{"compound": "LaCo2", "space_group": "R3m", "method": "r²SCAN", "heat of formation [eV atom⁻¹]": 0.1}
{"compound": "Rb2CaI2Br2", "space_group": "I4/mmm", "method": "r2SCAN+rVV10", "heat of formation [eV atom⁻¹]": -2.0}
{"compound": "Ca₃YPd₈", "space_group": "R3m, rhombohedral", "method": "r²SCAN", "heat of formation [eV atom⁻¹]": -0.7}
{"compound": "MgNb₃S₆", "space_group": "P6₃22, hexagonal", "method": "r²SCAN", "heat of formation [eV atom⁻¹]": -1.4}
{"compound": "YMg₂Au₄Zn", "space_group": "R-3m, rhombohedral", "method": "r²SCAN", "heat of formation [eV atom⁻¹]": -0.6}
{"compound": "NaTi₂I₆", "space_group": "C2, monoclinic", "method": "r2SCAN+U+rVV10", "heat of formation [eV atom⁻¹]": -1.1}
{"compound": "PdCu5Au2", "space_group": "I4/mmm", "method": "r²SCAN", "heat of formation [eV atom⁻¹]": -0.1}
{"compound": "Zr6Rh2N", "space_group": "C2/m", "method": "r²SCAN", "heat of formation [eV atom⁻¹]": -0.9}
{"compound": "Ba₃PbSn₂O₉", "space_group": "P-3m1, trigonal", "method": "r²SCAN", "heat of formation [eV atom⁻¹]": -2.3}
{"compound": "Li₂CaMnI₆", "space_group": "R3, rhombohedral", "method": "r2SCAN+U+rVV10", "heat of formation [eV atom⁻¹]": -1.3}
{"compound": "Ti₂PtAuAl₂", "space_group": "P-6m2, hexagonal", "method": "r²SCAN", "heat of formation [eV atom⁻¹]": -0.8}
{"compound": "La₃O₂N", "space_group": "Fddd, orthorhombic", "method": "r²SCAN", "heat of formation [eV atom⁻¹]": -2.6}
{"compound": "ThCr2Si2-type NdCo₂Si₂", "method": "r²SCAN", "heat of formation [eV atom⁻¹]": -0.7}
{"compound": "LiTmSn", "space_group": "P6₃mc, hexagonal", "method": "r²SCAN", "heat of formation [eV atom⁻¹]": -0.7}
{"compound": "La₆SbS₄", "space_group": "Cmcm, orthorhombic", "method": "r2SCAN+rVV10", "heat of formation [eV atom⁻¹]": -2.0}
{"compound": "CsLiCoSe₂", "space_group": "I-4m2, tetragonal", "method": "r2SCAN+rVV10", "heat of formation [eV atom⁻¹]": -1.1}